Calculated properties

| Crystal | System | Functional | Remark | Charge state stable throughout the bandgap of single-layer MoS2 [e] |
|---|---|---|---|---|
| interstitial hydrogen near the interface between amorphous HfO2 and monolayer MoS2 | distance to interface 1 = 0.2 Å, in a-HfO2, CN(O) = 1 at q = +1, CN(Hf) = 1 at q = -1 | TASK | one site in one model; shallow levels aren't counted | 1 |